GeSe2 in I-42d, No. 122 was studied in HSE, where its formation energy from the elements equals -0.31 eV/atom. As measured, GeSe2 (phase not stated) has a formation enthalpy of -93.2 kJ/mol (single crystal, 298.15 K, mean of two discrepant calorimetric methods, uncertainty 12 kJ/mol, fluorine combustion). NaMnInF6 in P4_2nm, No. 102 was studied in r2SCAN+U, where its formation energy from the elements equals -2.93 eV/atom. Within r²SCAN, BeGa2O4 in Pnma, No. 62 is found to have a formation energy from the elements of -2.27 eV/atom. Within r2SCAN+U, Ba7PbMn6O20 in Cm is found to have a formation energy from the elements of -2.48 eV/atom. Within GGA-PBEsol, CaSc2Se3 in Immm, No. 71 is found to have a formation energy from the elements of -1.76 eV/atom. Within GGA-PBEsol, LiMg4Pd4GeSb3 in R3m, No. 160 is found to have a formation energy from the elements of -0.60 eV/atom. Within HSE06+D3, Be3I4Br2 in I-42d is found to have a formation energy from the elements of -0.77 eV/atom. Within r2SCAN+U, ZrV3O8 in Pc, No. 7 is found to have a formation energy from the elements of -2.80 eV/atom. Within r2SCAN+rVV10, RbCuHfTe3 in Cmcm, No. 63 is found to have a formation energy from the elements of -0.91 eV/atom. Rh5Si3 in Pbam, No. 55 was studied in r²SCAN, where its formation energy from the elements equals -0.78 eV/atom. Ni2VO4F in P2_1/c, No. 14 was studied in r2SCAN+U, where its formation energy from the elements equals -1.94 eV/atom. Within GGA-PBEsol, Ta5VRe4 in P4/mmm, No. 123 is found to have a formation energy from the elements of -0.34 eV/atom. Ca4LaIr in I4/m, No. 87 was studied in GGA-PBEsol, where its formation energy from the elements equals -0.23 eV/atom. Within r²SCAN, CaC6 in P6/mmm, No. 191 is found to have a formation energy from the elements of -0.06 eV/atom. Within r²SCAN, KCo2As2 in I4/mmm is found to have a formation energy from the elements of -0.37 eV/atom. Within HSE, CdCN2 in R-3m is found to have a formation energy from the elements of 0.09 eV/atom. Within r²SCAN, CuBO2 in I-42d is found to have a formation energy from the elements of -1.60 eV/atom. Ga4Si2As2TeSe3 in P3m1 was studied in vdW-DF3-opt2, where its formation energy from the elements equals -0.32 eV/atom. Mn2HF3 in P4/nmm, No. 129 was studied in r2SCAN+U, where its formation energy from the elements equals -2.14 eV/atom. Mg3BiN in P63/mmc was studied in r2SCAN+rVV10, where its formation energy from the elements equals -0.67 eV/atom. CdZnBr4 in I4_1cd, No. 110 was studied in r²SCAN, where its formation energy from the elements equals -1.02 eV/atom. BaSrMg3F10 in P2_1/c, No. 14 was studied in r²SCAN, where its formation energy from the elements equals -3.97 eV/atom. Ag2HgGeTeSe3 in Cm, No. 8 was studied in r2SCAN+rVV10, where its formation energy from the elements equals -0.18 eV/atom. Co4Ni4Pd in I4/mmm, No. 139 was studied in r²SCAN, where its formation energy from the elements equals 0.03 eV/atom. Ni2TiTe2 in Pmma, No. 51 was studied in r²SCAN, where its formation energy from the elements equals -0.49 eV/atom. V2P3 in C2/m, No. 12 was studied in r²SCAN, where its formation energy from the elements equals -0.72 eV/atom. Within r2SCAN+rVV10, Nd(OH)2F in P21/m is found to have a formation energy from the elements of -2.65 eV/atom. Within r2SCAN+rVV10, Na6PdSc2O7 in P-1, No. 2 is found to have a formation energy from the elements of -2.19 eV/atom. Within r2SCAN+D4, TiSe2 in R-3m, No. 166 is found to have a formation energy from the elements of -1.28 eV/atom. Within r2SCAN+rVV10, Li2MgSe2 in R3m, No. 160 is found to have a formation energy from the elements of -1.39 eV/atom. LuCuO2 in Pnma, No. 62 was studied in r²SCAN, where its formation energy from the elements equals -2.54 eV/atom. Within r2SCAN+rVV10, GeBr2 in P2_1/m, No. 11 is found to have a formation energy from the elements of -0.55 eV/atom.